Simulation summary

| Crystal | System | Method | Remark | ¹¹⁵In Fermi contact hyperfine coupling [MHz] | A_min(¹¹⁵In) (hyperfine principal value of smallest magnitude) [MHz] | Middle eigenvalue of the In-115 hyperfine matrix (ordered by magnitude) [MHz] | ¹¹⁵In hyperfine coupling tensor principal component (largest in magnitude) [MHz] |
|---|---|---|---|---|---|---|---|
| a-InGaZnO4 model prepared by cooling at 3 K/ps | In atom (neighbours O at 2.05, 2.11, 2.13, 2.17, 2.42 and 2.43 Å; nearest metal Ga at 3.10 Å; 5.82 Å from the defect) at an O vacancy holding one H (charge 0; as H on metal; the missing O was bonded to 2 In, 1 Ga and 1 Zn; nearest metals Zn at 1.9 Å, Ga at 1.9 Å, In at 2.0 Å, In at 2.4 Å and Zn at 3.2 Å) | DFT-r2SCAN | not checked against measurements; a learned potential made the glass; it may ionize in a larger cell; this method's Ga and In couplings were 30 to 70% too small in two measured radicals; the isotropic part lacks core polarization; this form is never the stable one in HSE06 | 77.5 | 74.0 | 74.6 | 83.9 |